First-principles data

compound & system & functional & remark & Arrhenius activation energy E$_a$ with the adsorbed state as initial state, T = 250 °C [eV] & log10 of the surface reaction rate constant relative to the adsorbed state, k in s⁻¹, T = 250 °C & log10 γ (γ = reaction probability per collision) at 250 °C \\
\hline
a-HfO$_2$ slab with 6.7 surface OH per nm² & reaction O-H* + Hf(NO3)4 → O-Hf(NO3)3* + HNO3 at a full inhibitor layer of (dimethylamino)trimethylsilane (bound by SiMe3(NMe2) + H* → SiC3H9* + C2H7N; 2.5 per nm²), less one molecule per cell,, in-plane cell area 1.19 nm², pressure of the gas 10 Pa & transition-state theory on rev-vdW-DF2//r²SCAN+rVV10 & not checked against measurements; from a constrained structure, not a true saddle; one patch of a glass that a learned potential made; the true top may be higher; with estimated vibrations & 1.32 & 1.2 & -5.1 \\